According to rev-vdW-DF2, the reaction Ir(MeCp)(chd)* → Ir(cyclo[C(CH2)CHCHCHCH])(chd)* + H* on Ir(211) precovered with 1.6 (MeCp) per nm² (1.82 nm² cell, chd: 1,3-cyclohexadiene) has a C-H bond length in the transition state (breaking bond) of 1.50 Å, a ν_imag of the transition state (magnitude, slab frozen) of 838 cm⁻¹, a net Bader charge of the adsorbate at the transition state of -0.09 e and a change in forward activation energy on including zero-point energy of -0.12 eV.
At the rev-vdW-DF2 level, the surface step Rh(CH2CHCH2)2* + O* → Rh(CH2CHCH2)(CH2CHCH)* + OH* on the (100) face of rhodium shows a C-H bond length in the transition state (breaking bond) of 1.34 Å, a H-O bond length in the transition state (forming bond) of 1.31 Å, a ν_imag of the transition state (magnitude, slab frozen) of 1418 cm⁻¹, a net Bader charge of the adsorbate at the transition state of -0.77 e and a change in forward activation energy on including zero-point energy of -0.10 eV.
At the rev-vdW-DF2 level, the reaction Ru(C2H5)Cp(CO)2* → Ru(CH3CH)Cp(CO)2* + H* on Ru(10-15) precovered with 4.1 C2H5 per nm² (1.69 nm² cell) shows a C-H bond length in the transition state (breaking bond) of 1.45 Å, a ν_imag of the transition state (magnitude, slab frozen) of 663 cm⁻¹, a net Bader charge of the adsorbate at the transition state of -1.05 e and a change in forward activation energy on including zero-point energy of -0.10 eV.
According to rev-vdW-DF2, CH3CH(CH3)O(ads) → CH3CH(CH2)O(ads) + H(ads) on C54-TiSi2(131) (Si/Ti termination, a < b < c) has a C-H bond length in the transition state (breaking bond) of 1.72 Å, a ν_imag of the transition state (magnitude, slab frozen) of 527 cm⁻¹, a net Bader charge of the adsorbate at the transition state of -1.23 e and a change in forward activation energy on including zero-point energy of -0.21 eV.